First-principles data

With r2SCAN+rVV10, we obtain for the reaction Bi (second layer) + Ge (top layer) → Bi (top layer) + Ge (second layer) (direct exchange between the top two layers; the two bonded atoms swap places directly, with no adatom or vacancy to help) on clean Si(001)-2×1 terminated by a monolayer of Ge (2.36 nm² slab cell) a zero-point correction to the activation barrier of -0.02 eV and a ΔZPE of reaction of 0.01 eV.

With TASK, we obtain for defect complex of N_O and H near the interface of amorphous Al2O3 on amorphous InGaZnO4 (a-InGaZnO4 side of interface 1, d = 2.5 Å) (remark: one site in one model; one charge is only metastable; the glass itself may hold the carrier; the same calculation in HSE06 missed its lab check) a thermodynamic transition level ε(+1/0) relative to the valence band maximum of amorphous InGaZnO4 of -0.05 eV.